| compound | symmetry | method | remark | ΔHf [eV per atom] |
|---|---|---|---|---|
| rhombohedral ordered In₀.₂Sc₀.₈N | R-3m | GGA-PBEsol | - | -1.6 |
| cubic AgFe₄Hf | F-43m | PET-OMat-S (machine-learned potential) | - | -0.1 |
| orthorhombic InB₆N₄Sb₃ | Imm2 | LDA | doubtful: it includes the strain energy of another functional's geometry | 0.3 |
| orthorhombic Al₄GaAs₄Sb | Imm2 | SCAN | doubtful: it includes the strain energy of another functional's geometry | -0.5 |
| tetragonal InNiMg₅ | P4/mmm | HSE | - | -0.1 |
| tetragonal AgZrSi | I4/mmm | GGA-PBEsol | - | -0.6 |
| orthorhombic MgHg₅Se₅Te | Pmm2 | r²SCAN | - | -0.4 |
| tetragonal FeLuSi | I4/mmm | HSE | doubtful: it relaxed to a cell whose proportions differ from the given one's by over 8% | -0.5 |
| tetragonal Bi₂AlSr | P4/mmm | r²SCAN | - | -0.3 |
| tetragonal Cd₅TaSc₄ | P4/mmm | HSE | - | -0.1 |
| tetragonal GaIn₂Mg | I-4m2 | r²SCAN | - | 0.0 |
| orthorhombic ZnAg₂GeSe₃Te | Ama2 | GGA-PBEsol | - | -0.2 |
| tetragonal Ga₂Cu₄HfSc | P4/mmm | MACE-MPA-0 (machine-learned potential) | - | -0.2 |
| tetragonal Ni₃Co | I4/mmm | r2SCAN+rVV10 | - | 0.0 |
| monoclinic Bi₄CaSrO₈ | Cm | rev-vdW-DF2 | - | -1.9 |
| hexagonal niobium diselenide | P6₃/mmc | LDA | doubtful: it includes the strain energy of another functional's geometry | -0.9 |